Calculated properties

SevenNet-l3i5 (machine-learned potential) gives Mg3ZnO4 in R-3m an atomic volume of 9.8 A^3/atom.